First-principles data

a-SiO₂ (4.1 OH/nm²), reaction O-H* + Mo(NtBu)2(NMe2)2 → O-Mo(NtBu)2(NMe2)* + HNMe2 (Mo(NtBu)2(NMe2)2 = bis(tert-butylimido)bis(dimethylamido)molybdenum), simulation cell cross-section 1.45 nm² by r2SCAN+rVV10 (remark: one patch of a glass that a learned potential made; the slab has a lower form) -> length of the new Mo-O bond in the product 1.96 angstrom
bare a-HfO₂, reaction MoO2Cl2 → MoO2Cl* + Cl* (dissociative adsorption), slab area 1.19 nm² per cell by r2SCAN+rVV10 (remark: one patch of a glass that a learned potential made) -> length of the newly formed Mo–O bond in the product 1.78 angstrom, length of the newly formed Cl–Hf bond in the product 2.41 angstrom